Calculated properties

monoclinic hafnium dioxide, Cu_{i}–Al_{Hf} center, charge-state-specific ground-state geometry by DFT-HSE06 (remark: not checked against measurements) => ΔE^f (q = 0, hydrostatic, ΔV/V_0 = -1.5%) 17 meV, ΔE^f (q = 0, hydrostatic, ΔV/V_0 = +1.5%) -17 meV, strain-induced shift in formation energy under -2% in-plane biaxial strain on (001), charge state q = 0 -182 meV, strain-induced shift in formation energy under +2% in-plane biaxial strain on (001), charge state q = 0 132 meV, strain-induced shift in formation energy for charge state q = 0, uniaxial stress along [100], ε = -1% -16 meV, strain-induced shift in formation energy for charge state q = 0, uniaxial stress along [100], ε = +1% 21 meV
θ-aluminium oxide (space group C2/m), Si_{Al}–Si_{Al} center, charge-state-specific ground-state geometry by DFT-HSE06 (remark: not checked against measurements) => ΔE^f (q = 0, hydrostatic, ΔV/V_0 = -1.5%) -34 meV, ΔE^f (q = 0, hydrostatic, ΔV/V_0 = +1.5%) 34 meV, strain-induced shift in formation energy under -2% in-plane biaxial strain on (001), charge state q = 0 -168 meV, strain-induced shift in formation energy under +2% in-plane biaxial strain on (001), charge state q = 0 161 meV, strain-induced shift in formation energy for charge state q = 0, uniaxial stress along [100], ε = -1% 79 meV, strain-induced shift in formation energy for charge state q = 0, uniaxial stress along [100], ε = +1% -77 meV